First-principles data

We ran rev-vdW-DF2 on CH₂C(CH)C(CH₂)O* dissociation to CH₂C(C)C(CH₂)O* + H* at the (10-11) surface of ruthenium and found that its breaking C-H bond distance at the TS is 1.52 Å, its ν‡ (magnitude of the imaginary frequency, fixed slab) is 793 cm^-1, its net Bader charge of the adsorbate at the transition state is -1.12 e and its ZPE difference between transition state and initial state is -0.15 eV.